Calculated properties

- the gas-phase ligand exchange GaF3 + SiCl(CH3)3 → GaClF2 + SiF(CH3)3: ωB97X-D3(BJ) bond length r(Ga–F) (reactant 1, reacting bond) 1.73 Å, Mayer bond order of the first reactant's reacting gallium–fluorine bond 1.06, Ga partial charge in the first reactant (Hirshfeld scheme) 0.83 e, d(Si–Cl) of the reacting bond in the second reactant 2.08 Å, Mayer bond order of the second reactant's reacting silicon–chlorine bond 1.09, Hirshfeld (stockholder) charge of silicon in the second reactant 0.39 e